Simulation summary

| crystal | symmetry | case | theory | remark | result |
|---|---|---|---|---|---|
| amorphous oxide with a metal composition of In:Ga:Zn = 3:2:1 | - | O atom (bonded to 2 In and 1 Ga; 3.02 Å from the defect) at an O vacancy holding one H (charge +1; as H on metal; the missing O was bonded to 2 In, 1 Ga and 1 Zn; nearest metals Ga at 1.9 Å, Zn at 2.1 Å, In at 2.3 Å, In at 2.7 Å and In at 3.2 Å) | r2SCAN | not checked against measurements; a learned potential made the glass; without the cell's charged background, about 0.2 eV higher per unit of positive charge; with the core hole its sign may differ | initial-state contribution to the O 1s binding energy shift from the average over O atoms in the defect-free film 0.00 eV; defect-induced initial-state shift in the O 1s binding energy of the same atom 0.09 eV |
| second intermediate in the aqueous cleavage of the Si-N bond of Si(OH)3-NHSiH3 (a cluster model of silicon nitride) by water | - | 4 further explicit waters, in pure water, associative path; at this point: adduct | ωB97M-V/SMD//B3LYP-D4 | - | Si-N WBO (bond to leaving group) 0.42; IAO-derived charge of the silicon center 1.85 e; IAO atomic charge on the departing N atom -0.94 e |
| the gas-phase ion-pair formation e⁻ + WOCl4(OH2) → WCl4(OH2)⁺ + O⁻ + e⁻ | - | - | CCSD(T)//ωB97X-D3(BJ) | not checked against measurements; some of this molecule's thresholds have a large triples correction | 0 K thermochemical limit for the reaction 12.44 eV |
| overall reaction 5 MoOCl4(g) + 32 SiHCl3(g) → Mo5Si3(s) + 29 SiCl4(g) + 11 H2(g) + 5 H2O(g) | - | - | ωB97M-V with measured sublimation enthalpies and rev-vdW-DF2's formation energy of the solid | this method missed its lab check | heat of reaction at 298 K (ΔH) -24.77 eV |
| gaseous YH(OEt)2 | - | name: diethoxohydridoyttrium | binary-encounter-Bethe (BEB) theory on G0W0 levels//ωB97X-D3(BJ) | not checked against measurements | maximum total EI cross section 20.9 Å²; incident electron energy at maximum ionization cross section 76 eV |
| Al(CH3)Cl2 + HCl → AlCl3 + CH4 (gas-phase protonolysis) | - | - | ωB97X-D3(BJ) | - | activation entropy at 298 K and 1 bar relative to the separated reactants on the singlet surface -147.5 J/(mol K); zero-point energy of the singlet transition state relative to the separated reactants 0.9 kJ/mol |
| CO on CO-precovered Ir(111) (precoverage 7.8 nm⁻²) | - | in-plane cell area 1.03 nm² | optB88-vdW//rev-vdW-DF2 | the same calculation in rev-vdW-DF2 missed its lab check on clean surfaces; the layer rearranges into a higher form than its reference, and a lower one may exist | binding energy to the surface (negative if bound) -1.61 eV; shift in adsorption energy vs. the clean surface (positive if weaker) 0.53 eV |
| bond-breaking step SiH4* → SiH3* + H* on silicon-precovered molybdenum (321), 5.4 Si nm⁻² | - | in-plane cell area 1.11 nm² | rev-vdW-DF2 | this method missed its lab check on clean surfaces' barriers | E_a,app (from the gas-phase reactant) -1.57 eV |
| fluorinated beta-Ga2O3(010), 11.6 F/nm² | - | ligand transfer F* + TiCl4 → Cl* + TiFCl3, which hands Cl to a top Ga atom (originally bonded to 3 F and 2 O; already with 2 Cl in place of as many F), surface area of 1.37 nm² per cell | HSE06-D3(BJ)//r²SCAN+rVV10 | r2SCAN+rVV10 missed its lab check on barriers; a higher saddle may lie on the way; a more strongly bound state lies off this path; no saddle was found; the ligand ends on another atom; the surface is metastable, as it has a lower form | overall barrier including desorption (largest rise from any state to a later one) 0.78 eV |
| clean (110) surface of GaAs | - | reaction Ga(CH3)3(g) → Ga(CH3)2* + CH3* (dissociative adsorption; Ga(CH3)2 goes to the N atom and CH3 to the Ga atom) at two bonded surface atoms (bare Ga and bare N), A = 1.35 nm² per surface cell | r²SCAN+rVV10 | - | ΔZPE of reaction (separated reactants → product) 0.07 eV |
| Si2N2O | Cmc21 | F on O's site next to P on Si's site, charge -1, spin 1/2, about C1 symmetry, nucleus: F with 1 Si at 1.59 Å, part of the defect, 3.33 Å from the atom with the most spin | HSE06 | this charge is never the stable one; in a test radical the isotropic part was over 25% off the all-electron value | isotropic part of the fluorine-19 hyperfine coupling -0.70 MHz; ¹⁹F dipolar hyperfine coupling T (A∥ = A_iso + 2T) 1.03 MHz |
| product complex of the gas-phase ligand exchange Co(tmeda)Cl2 + Al(CH3)3 → Co(tmeda)(CH3)Cl + Al(CH3)2Cl | - | quartet; tmeda: tetramethylethylenediamine | PW6B95-D3(BJ)//ωB97X-D3(BJ) | not checked against measurements | enthalpy relative to the separated reactants at 298 K -84.7 kJ/mol |
| a-In-Zn-O (cation ratio In:Zn = 1:5) | - | In atom (bonded to 4 O and 1 H; to 4 O without the defect; 1.90 Å from the defect) at interstitial H (charge -1; as H on metal; nearest metals Zn at 1.7 Å, In at 1.9 Å, In at 2.8 Å, Zn at 2.8 Å and Zn at 2.9 Å) | LAK on r²SCAN geometries | such values missed their lab check, which had only other elements; a learned potential made the glass; usually not the lowest form at this charge | ¹¹⁵In nuclear quadrupole coupling constant (C_Q) 172 MHz |
| fcc Rh Σ11 (113)[1-10] symmetric tilt GB with Sn at the boundary | - | Rh-site substitution, solute areal density 8.35 nm⁻² | LAK + Landauer transport | the same calculation in r2SCAN missed its lab check on pure metals' clean boundaries; may not be converged | solute-induced increase in specific grain boundary resistance 0.573 fΩ m²; area-specific resistance 0.759 fΩ m²; average electron reflection coefficient 64.4 %; G/A (Landauer) 0.8487 ×10¹⁵ S/m² |
| polar Pca2_1 Hf0.5Zr0.5O2(001) slab between the (110) faces of two tungsten electrodes shorted together | - | 8 cation planes thick, ordered alloy, bcc W strained to fit the film, abrupt single-domain model, polarization counted from cubic fluorite, with Nb in place of the metal of the electrode's first plane at its top interface, at the top electrode | TASK on r²SCAN+rVV10 geometries | the same calculation in r2SCAN+rVV10 missed its lab check; includes any change in the interface's bonding | n-type Schottky barrier for P away from the electrode relative to P toward it 0.00 eV |
| aqueous H2O2–F⁻ oxidation of the Si–Si bond of SiH(SiH3)(OH)–SiH3 as a molecular model of silicon | - | 3 extra explicit H2O, preassociated etchant at 1 mol/L, multistep oxidation | ωB97M-V/C-PCM//B3LYP-D4 | this method missed its lab check | Gibbs free energy of the reactant complex relative to the separated reactants at 25 °C 8.3 kJ/mol; free energy of TS1 (Si–O formation with H transfer) relative to the isolated reactants at 25 °C 60.5 kJ/mol; G(adduct intermediate) − G(separated reactants) at 25 °C 36.4 kJ/mol; Gibbs free energy of TS2 (Si–O formation, Si–Si and O–O cleavage, H transfer) relative to the separated reactants at 25 °C 66.5 kJ/mol; Gibbs free energy of the product complex relative to the separated reactants at 25 °C -514.4 kJ/mol |